DFT results

According to DFT-r2SCAN, LuAuOSe (space group Cmme) has an average electron effective mass of 0.84 m₀. According to DFT-r2SCAN, YSc₂Ga₃N₆ (space group P3̄m1) has an average electron effective mass of 0.34 m₀. At the optB86b-vdW level, K₂ScSbS₄ (space group P2/m) shows an average electron effective mass of 0.86 m₀. According to DFT (LDA), Zr₂Ir₂BiSb (space group P4̄m2) has an average electron effective mass of 0.22 m₀. At the DFT-PBEsol level, YSbO₃ (space group R3m) shows an average electron effective mass of 0.68 m₀. At the LDA+U level, YLuTaAsO₈ (space group I4̄m2) shows an average electron effective mass of 0.54 m₀. At the DFT-HSE06 level, CsRbH₄As₂ (space group Pm) shows an average electron effective mass of 0.35 m₀. According to DFT-HSE06, K₂NaRhH₆ (space group P3̄m1) has an average electron effective mass of 0.74 m₀. At the rVV10 level, ScSeF (space group C2/m) (remark: doubtful) shows an average electron effective mass of 1.06 m₀. At the MVS level, HfMo₂O₈ (space group P3̄m1) shows an average electron effective mass of 0.91 m₀. According to DFT-PBEsol, NaAg₂BiCl₆ (space group R3) has an average electron effective mass of 0.98 m₀. At the DFT-r2SCAN level, InScGe2O7 (space group C2) shows an average electron effective mass of 0.39 m₀. At the rev-vdW-DF2 level, LiCNS (space group R3m) shows an average electron effective mass of 1.26 m₀. According to DFT-r2SCAN, SnSi5 (space group P3m1) (remark: doubtful: the gap is so narrow that the bands may be inverted) has an average electron effective mass of 0.28 m₀. According to r²SCAN+D3(BJ), HSbS₂ (space group C2/m) has an average electron effective mass of 0.41 m₀. According to LMBJ, BeGePAs (space group I2₁2₁2₁) has an average electron effective mass of 0.38 m₀. According to GAM, KClF2 (space group P63/mmc) has an average electron effective mass of 1.23 m₀. According to DFT-r2SCAN, ordered Rb₀.₅K₀.₅H (space group R3m) has an average electron effective mass of 0.49 m₀. At the DFT-r2SCAN level, CuNbO₃ (space group R3̄) shows an average electron effective mass of 2.50 m₀. According to DFT-PBEsol, MgAg2SnS4 (space group P-42m) has an average electron effective mass of 0.12 m₀. According to TM, ScY₂AlN₄ (space group P2/m) (remark: doubtful: the gap is so narrow that the bands may be inverted) has an average electron effective mass of 0.26 m₀. At the DFT (LDA) level, Al2InGaTe2SeS (space group Cm) shows an average electron effective mass of 0.32 m₀. At the DFT-PBEsol level, CsLuSeTe (space group R3m) shows an average electron effective mass of 0.41 m₀. At the rev-vdW-DF2 level, SnGe3S8 (space group P1) (remark: doubtful) shows an average electron effective mass of 0.45 m₀.